Calculated properties

[r2SCAN] Ag2Cu3In (Cm) (remark: doubtful: it relaxed to a cell whose proportions differ from the given one's by over 8%): lowest Γ-point phonon frequency excluding acoustic modes (imaginary reported as negative) = 50.26 cm-1